B31 manganese phosphide, (001) face, 5.9 Å film by CHGNet 0.3.0 (machine-learned potential) → surface formation energy 0.97 J/m²
TiSiGe (F222) by PBE → DOS within ~0.2 eV of E_F 0.361 states/eV per atom
AlH3 (Pnnm), (100) surface, 8.1 Å film by r²SCAN → valence band maximum below the vacuum level 5.78 eV
rhombohedral NiClBr (R3m) by LDA → largest single-site spin moment (m_max) 1.315 μ_B